Formula; Space group; Functional; Remark; Bulk-to-shear modulus ratio; Longitudinal acoustic velocity [km s⁻¹]; Transverse elastic wave velocity v_t [km s⁻¹]; Average sound velocity [km s⁻¹]; Debye temperature θ_D [K]; Minimum lattice contribution to the thermal conductivity [W m-1 K-1]
rhombohedral Bi2Sn3Te2S4; R-3m; r²SCAN+rVV10; -; 1.73; 3.33; 1.90; 2.11; 208; 0.43
Mg6HfS8; Fm-3m; r²SCAN; -; 1.46; 6.21; 3.71; 4.11; 459; 1.1
ilmenite-type magnesium metastannate; -; r²SCAN; -; 1.89; 6.97; 3.88; 4.32; 573; 1.6
cubic ScPdAgIn; F-43m; r²SCAN; metallic, and in good metals electrons carry most of the heat; 3.30; 4.32; 2.01; 2.26; 256; 0.67